DFT results

crystal, space group, measured, method, result
monoclinic BePbSiO4, #8, -, hybrid DFT (HSE06), calculated minimum vertical gap between the valence and conduction bands 5.51 eV; calculated band gap with SOC 4.88 eV; calculated lowest direct bandgap including spin-orbit interaction 5.04 eV
trigonal TcLiRbBr6, #163, -, hybrid DFT (HSE06), calculated minimum vertical gap between the valence and conduction bands 2.87 eV
rhombohedral Sc3CeNa3Se8, #166, -, hybrid DFT (HSE06), calculated minimum vertical gap between the valence and conduction bands 2.00 eV; calculated band gap with SOC 1.73 eV; calculated lowest direct bandgap including spin-orbit interaction 1.84 eV
skutterudite Ir2Sn3Se3, -, -, DFT (r2SCAN), calculated minimum vertical gap between the valence and conduction bands 0.73 eV; calculated band gap with SOC 0.75 eV
rhombohedral BaCoSe2O8, #148, -, GW (G0W0 from r2SCAN), calculated minimum vertical gap between the valence and conduction bands 4.20 eV; calculated band gap with SOC 4.00 eV; energy separation between the spin-up and spin-down valence band maxima 1.13 eV; separation of the spin-resolved conduction band edges E_c↑ and E_c↓ 0.11 eV; Z_VBM 0.70; quasiparticle weight at the conduction band minimum 0.82
(N2H5)2(C2N8), P-1, -, hybrid DFT (HSE06), calculated minimum vertical gap between the valence and conduction bands 5.50 eV; calculated band gap with SOC 5.49 eV
monoclinic AcNaCs2Cl6, #14, -, r2SCAN+rVV10, calculated minimum vertical gap between the valence and conduction bands 6.02 eV; calculated band gap with SOC 5.99 eV
cubic InPdThLi, #216, -, hybrid DFT (HSE06), calculated minimum vertical gap between the valence and conduction bands 0.51 eV; calculated band gap with SOC 0.18 eV; calculated lowest direct bandgap including spin-orbit interaction 0.26 eV
rhombohedral indium sesquiselenide, #167, "In2Se3 (phase not stated): smallest direct gap = 1.42 eV (direct), band gap = 1.3 eV", hybrid DFT (HSE06), calculated minimum vertical gap between the valence and conduction bands 0.34 eV; calculated band gap with SOC 0.08 eV; calculated lowest direct bandgap including spin-orbit interaction 0.27 eV
CuAuSe2S2, P21/m, -, hybrid DFT (HSE06), calculated minimum vertical gap between the valence and conduction bands 1.17 eV; calculated band gap with SOC 0.70 eV; calculated lowest direct bandgap including spin-orbit interaction 1.19 eV
BaLaO2I, P21/m, -, r2SCAN+rVV10, calculated minimum vertical gap between the valence and conduction bands 4.27 eV; calculated band gap with SOC 4.02 eV
orthorhombic Ta2CaN4, #63, -, GW (G0W0 from r2SCAN), calculated minimum vertical gap between the valence and conduction bands 1.58 eV; Z_VBM 0.76; quasiparticle weight at the conduction band minimum 0.78; calculated band gap with SOC 1.13 eV; calculated lowest direct bandgap including spin-orbit interaction 1.58 eV